{"formula": "Cs2Ba2STe2", "sg": "C2/m, no. 12", "xc": "MACE-MPA-0+D3(BJ) (machine-learned potential)", "remark": "without LO-TO splitting", "highest optical phonon frequency at Γ [1/cm]": 225}
{"formula": "MnRh2Ge4", "sg": "P4/mmm, no. 123", "xc": "PBEsol+DMFT", "largest long-lived d-shell local moment in the paramagnetic state [Bohr magnetons]": 1.628, "max. instantaneous d moment [Bohr magnetons]": 2.422, "quasiparticle mass enhancement factor m*/m_b": 2.352}
{"formula": "Sr5BiPO2", "sg": "Cm, no. 8", "xc": "mBEEF", "electron band mass [m_0]": 0.24}
{"formula": "SiO2", "sg": "Fd-3m, no. 227", "case": "ε = +4.5% along [111], all other strain components zero", "xc": "DFT (r2SCAN)", "mean nearest-neighbour distance [angstrom]": 1.625, "minimum distance from O to its nearest neighbors [angstrom]": 1.621, "first-shell O bond distance (max.) [angstrom]": 1.646}
{"formula": "InAsSTe2", "sg": "Imm2, no. 44", "xc": "hybrid DFT (HSE06)", "remark": "doubtful: it includes the strain energy of another functional's geometry", "E_f [eV per atom]": 0.0}
{"formula": "Ba2TaPbO6", "sg": "P4/mmm", "xc": "hybrid DFT (HSE06)", "E_f [eV per atom]": -2.4}
{"formula": "NbFe2Ni8", "sg": "C2/m, no. 12", "xc": "DFT (r2SCAN)", "remark": "doubtful", "volume [A^3/atom]": 11}
{"formula": "MgSnP2O8", "sg": "C2/m, no. 12", "case": "-0.5% isotropic strain within the (010) plane", "xc": "DFT (PBEsol)", "remark": "doubtful", "hole effective mass (harmonic mean over directions) [m_0]": 1.960}
{"formula": "TiRhCoCd", "sg": "F-43m, no. 216", "xc": "DFT (r2SCAN)", "volume [A^3/atom]": 14}
{"formula": "Ni8Zn", "sg": "I4/mmm", "xc": "DFT (PBEsol)", "frequency of the lowest Γ-point optical mode (negative values denote imaginary frequencies) [1/cm]": 170.3}
{"formula": "BaNiPdP4", "sg": "I-4m2", "case": "-1.5% uniaxial strain along [100], other dimensions held", "xc": "MS0", "density of states within about 0.2 eV of the Fermi energy [states/eV per atom]": 0.330}
{"formula": "EuGe2-type BaSi2", "case": "-1% axial strain in the [1-100] direction", "xc": "DFT (PBEsol)", "calculated energy gap [eV]": 0.0, "measured": "unstrained BaSi2 (phase not stated): band gap 1.3 eV (approximate value)"}
{"formula": "ScAgTe2", "sg": "P3m1, no. 156", "xc": "DFT (r2SCAN)", "VRH shear modulus G [GPa]": 15.04, "VRH Young's modulus [GPa]": 41.07, "second-order elastic constant C11 [GPa]": 73.81, "second-order elastic constant C12 [GPa]": 34.55, "second-order elastic constant C13 [GPa]": 40.22}
{"formula": "Nb2CSe2", "sg": "R-3m, no. 166", "xc": "r2SCAN+D3(BJ)", "volume [A^3/atom]": 17}
{"formula": "Sr2InBi5", "sg": "I4/mmm, no. 139", "xc": "DFT (r2SCAN)", "remark": "without LO-TO splitting", "highest optical phonon frequency at Γ [1/cm]": 120}
{"formula": "LuCrRh6", "sg": "P4/mmm, no. 123", "xc": "MS0", "volume [A^3/atom]": 14}
{"formula": "Ir5NiCu4", "sg": "P3m1", "xc": "DFT (r2SCAN)", "volume [A^3/atom]": 13}
{"formula": "Lu2Cu2SrPbS6", "sg": "Amm2, no. 38", "xc": "r2SCAN+rVV10", "volume [A^3/atom]": 21}
{"formula": "Y2PtPd3", "sg": "R-3m, no. 166", "xc": "hybrid DFT (HSE06)", "density of states within about 0.2 eV of the Fermi energy [states/eV per atom]": 0.369}
{"formula": "NaLaTi2O6", "sg": "P4/mmm, no. 123", "xc": "MACE-MPA-0 (machine-learned potential)", "volume [A^3/atom]": 12}
{"formula": "Rh5Mn", "sg": "P-3m1", "xc": "SevenNet-l3i5 (machine-learned potential)", "frequency of the lowest Γ-point optical mode (negative values denote imaginary frequencies) [1/cm]": 55.67}
{"formula": "Fe4Pt6CoNi", "sg": "P4/mmm, no. 123", "xc": "PBEsol+DMFT", "calculated energy gap [eV]": 0.0}
{"formula": "Sc5GeS4", "sg": "I4/m, no. 87", "xc": "SevenNet-l3i5 (machine-learned potential)", "frequency of the lowest Γ-point optical mode (negative values denote imaginary frequencies) [1/cm]": 107.1}
{"formula": "Mo2Ag3Co3", "sg": "Amm2, no. 38", "case": "+3% axial strain in the [010] direction", "xc": "OFR2", "density of states within about 0.2 eV of the Fermi energy [states/eV per atom]": 0.926, "spin polarization near E_F [%]": 8.01, "maximum local spin moment [Bohr magnetons]": 1.119}